First-principles data

Bi3SbTe6 in Pm / PBE+D3(BJ) / lattice parameter a 7.535 angstrom / b-axis lattice constant 4.344 angstrom / c 10.46 angstrom / theoretical density 7.554 g cm⁻³ / mean nearest-neighbor separation 3.057 angstrom / cell angle beta (conventional cell) 103.5 deg